## LiBaSeF in P4/nmm
HSE06 results
formation energy: -2.6 eV per atom

## As2K2Ni in Cmcm
r²SCAN+rVV10 results
formation energy: -0.4 eV per atom

## LaMgO6OsSr in R3
r2SCAN results
formation energy: -2.7 eV per atom

## CaFe2Co3 in P6/mmm
PBE results
formation energy: 0.1 eV per atom

## K2MgSb2Sr in Pmc21
HSEsol results
formation energy: -0.8 eV per atom

## Sc2GeF8 in Cmm2
r²SCAN+rVV10 results
formation energy: -3.7 eV per atom

## NaO6TeV in P3
r2SCAN results
formation energy: -1.8 eV per atom

## LaNbO3 in Pnma
r2SCAN results
formation energy: -3.1 eV per atom

## K3O12U4 in R-3m
r²SCAN+U results
formation energy: -2.4 eV per atom

## LiNb3O6 in Immm
r²SCAN+D4 results
formation energy: -2.7 eV per atom

## ThHfPt2 in Pnma, no spin
r2SCAN results
formation energy: -1.2 eV per atom

## Lu2S4Th in P2/m
HSE06 results
formation energy: -2.1 eV per atom

## AuAlTe2 in I-42d
r²SCAN+rVV10 results
formation energy: -0.3 eV per atom

## γ-MnO2 in C2/m
r²SCAN+U results
formation energy: -1.8 eV per atom
measured: MnO2 (Braunstein): formation enthalpy -520 kJ/mol (298 K)

## BaLa2O6Th in P21/m
r2SCAN results
formation energy: -3.6 eV per atom

## K2OsNbO6 in P63mc
r2SCAN results
formation energy: -2.1 eV per atom

## TlI-type AgCl
HSEsol results
formation energy: -0.5 eV per atom
measured: AgCl (cerargyrite, Fm-3m): formation enthalpy -127.07 kJ/mol (298 K)

## PNH3Cl3 in Cm
r²SCAN+D4 results
formation energy: -0.6 eV per atom

## AlGeMn2Th in P4/nmm
r2SCAN results
formation energy: -0.4 eV per atom

## BeCV in P4/nmm
PBE results
formation energy: -0.2 eV per atom

## Ca5I10Pb2S2 in P3m1
r²SCAN+rVV10 results
formation energy: -1.6 eV per atom

## F8MnSb in P21
r2SCAN results
formation energy: -2.6 eV per atom

## CuEu2Sn2Zn in P3m1
r²SCAN+rVV10 results
formation energy: -0.6 eV per atom

## MgPtSn2 in Fm-3m
r2SCAN results
formation energy: -0.1 eV per atom